crystal & case & method & remark & result \\
\hline
Ge(100)-(2×1), with one H on each dimer atom & etch step (*Ge)2(*GeH)GeBr + H2O(g) → (*Ge)2GeBr(OH) + *GeH2 (H2O breaking the Ge-Ge dimer bond), 1.28 nm² cell & rev-vdW-DF2//r²SCAN+rVV10 & not checked against measurements & adsorption energy before reaction (negative if bound) -0.27 eV; reaction energy (from the separated reactants to the product) 0.06 eV \\
otherwise H-terminated Si(001)-(2×1) & reaction SiH3Cl(g) → SiH2Cl* + H* (dissociative adsorption) at neighbouring atoms of two dimers in one row (bare Si and bare Si), 2.36 nm² cell & RPBE//r²SCAN+rVV10 & not checked against measurements & adsorption energy before reaction (negative if bound) 0.10 eV; reaction energy (from the separated reactants to the product) -2.02 eV \\
amorphous SiO2 surface bearing 1.4 free OH groups per square nanometer & etch step (*O)3Si(OH) + H2O(g) → (*O)2Si(OH)2 + *OH (H2O breaking the Si-O back bond, with a neighbouring group of the surface as the proton's relay), at the Si that starts bonded to O at 1.62, O at 1.64, O at 1.64 and O at 1.66 Å, whose 1.64 Å bond breaks, 1.45 nm² cell & HSE06-D3(BJ)//r²SCAN+rVV10 & not checked against measurements; one patch of a glass that a learned potential made; one site of one small amorphous model; the surface is metastable, as it has a lower form & adsorption energy before reaction (negative if bound) -1.00 eV; reaction energy (from the separated reactants to the product, at the best site found) -1.92 eV \\
clean (-111)-oriented slab of monoclinic HfO2 & etch step *HfCl + HCl(g) → *HfCl-Cl + H (on 1 O), where Cl is shared with Hf (HCl splitting its H-Cl bond; once the site has reacted with 1 HCl), 1.31 nm² cell & RPBE//r²SCAN+rVV10 & not checked against measurements & adsorption energy before reaction (negative if bound) -0.20 eV \\
fluorinated bixbyite In2O3(111), with 3.4 F per nm² & ligand transfer F* + SnCl4 → Cl* + SnFCl3, which hands Cl to a top In atom (originally bonded to 3 O and 3 F), 1.78 nm² cell & HSE06-D3(BJ)//r²SCAN+rVV10 & not checked against measurements; the reagent may bind far more strongly at the surface's O & adsorption energy before reaction (negative if bound) -2.07 eV \\
β-Si3N4(0001) (OH: 6.0 nm⁻², NH: 6.0 nm⁻²) & etch step (*N)Si(OH)3 + H2O(g) → *NH + Si(OH)4(g) (H2O breaking the last Si-N back bond, with a neighbouring group of the surface as the proton's relay; once the site has reacted with 2 H2O), 1.50 nm² cell & r²SCAN+rVV10 & not checked against measurements; the reference surface relaxed to a lower form; the surface is metastable, as it has a lower form & adsorption energy before reaction (negative if bound) -0.68 eV; reaction energy (from the separated reactants to the separated products) 0.27 eV; reaction energy (from the separated reactants to the separated products, at the best site found) -0.04 eV; reaction energy (from the separated reactants to the adsorbed products, before desorption) -0.78 eV \\
amorphous Si2N2O surface with 1.7 NH2/nm², 3.4 OH/nm² and 3.4 NH/nm² & etch step (*NH)2(*O)SiF + HCl(g) → (*NH)2SiClF + *OH (HCl breaking the Si-O back bond), at the Si that starts bonded to F at 1.59, O at 1.64, N at 1.69 and N at 1.71 Å, whose 1.64 Å bond breaks, 1.18 nm² cell & HSE06-D3(BJ)//r²SCAN+rVV10 & not checked against measurements; a proton is already shared or passed in the adsorbed state; one patch of a glass that a learned potential made; one site of one small amorphous model; the surface is metastable, as it has a lower form & adsorption energy before reaction (negative if bound) -0.91 eV \\
adsorbate-free GaSb(110) & reaction CCl4(g) → CCl3* + Cl* (dissociative adsorption; CCl3 goes to the Sb atom and Cl to the Ga atom) at two bonded surface atoms (bare Ga and bare Sb), 1.58 nm² cell & RPBE//r²SCAN+rVV10 & not checked against measurements & adsorption energy before reaction (negative if bound) 0.29 eV; reaction energy (from the separated reactants to the product) -0.95 eV \\
ScF3(100) at its fivefold site & ligand transfer F* + Al(CH3)3 → CH3* + AlF(CH3)2, which hands CH3 to a top Sc atom (originally bonded to 5 F; already with 1 CH3 in place of as many F), 1.62 nm² cell & r²SCAN+rVV10 & not checked against measurements & adsorption energy before reaction (negative if bound) -1.94 eV; reaction energy (from the separated reactants to the separated products) 1.35 eV; reaction energy (from the separated reactants to the adsorbed products, before desorption) -0.86 eV; desorption energy of the gaseous product 2.22 eV \\
bare amorphous Al2O3 & ligand transfer O* + COF2 → O-COF* + F*, which hands F to a top Al atom (originally bonded to 3 O), 1.11 nm² cell & r²SCAN+rVV10 & not checked against measurements; one patch of a glass that a learned potential made & adsorption energy before reaction (negative if bound) -1.44 eV; reaction energy (from the separated reactants to the product) -2.27 eV \\
bare wurtzite ZnO(10-10) & reaction NH3 → NH2* + H* (dissociative adsorption), 1.34 nm² cell & HSE06-D3(BJ)//r²SCAN+rVV10 & not checked against measurements & adsorption energy before reaction (negative if bound) -1.41 eV; reaction energy (from the separated reactants to the product) -0.65 eV; reaction energy (from the separated reactants to the product, at the best site found) -1.19 eV \\
CuCl2(001) & ligand transfer Cl* + Sn(acac)2 → acac* + SnCl(acac), which hands acac to a top Cu atom (originally bonded to 4 Cl), 1.67 nm² cell & r²SCAN+rVV10 & not checked against measurements; a lower magnetic state may exist; its electronic state is in doubt; the gas is oxidised by the surface as it binds & adsorption energy before reaction (negative if bound) -1.72 eV \\
adsorbate-free GaN(10-10) & reaction B(C2H5)3(g) → B(C2H5)2* + C2H5* (dissociative adsorption; B(C2H5)2 goes to the N atom and C2H5 to the Ga atom) at two top atoms that face each other across a trough (bare Ga and bare N), 1.32 nm² cell & HSE06-D3(BJ)//r²SCAN+rVV10 & not checked against measurements & adsorption energy before reaction (negative if bound) -1.79 eV; reaction energy (from the separated reactants to the product) -2.04 eV \\
otherwise clean InSb(110) & reaction H2(g) + Cl* → H* + HCl(g) (exchange with a surface group; the molecule's H atom bonds to the surface group's Cl atom, and the rest of the molecule stays on the surface) at a surface In atom, a neighbouring Sb bears H, 1.80 nm² cell & RPBE//r²SCAN+rVV10 & not checked against measurements & adsorption energy before reaction (negative if bound) 0.02 eV; reaction energy (from the separated reactants to the separated products) 1.08 eV; reaction energy (from the separated reactants to the adsorbed products, before desorption) 1.01 eV; desorption energy of the gaseous product 0.07 eV \\
H-terminated Si(111) & reaction Cl(g) + H* → HCl(g) (abstraction by a radical) at a surface Si atom, 1.15 nm² cell & HSE06-D3(BJ)//r²SCAN+rVV10 with a ωB97M-V cluster correction & not checked against measurements; other bonds change too; the surface has already gained unpaired spins & adsorption energy before reaction (negative if bound) -1.51 eV \\
pristine (-111) facet of monoclinic-phase ZrO2 & etch step SF4(g) → F (on 1 Zr) + SF3 (on 1 O and 2 Zr) (SF4 breaking its S-F bond), 1.33 nm² cell & RPBE//r²SCAN+rVV10 & not checked against measurements & adsorption energy before reaction (negative if bound) 0.12 eV; reaction energy (from the separated reactants to the product) -1.57 eV \\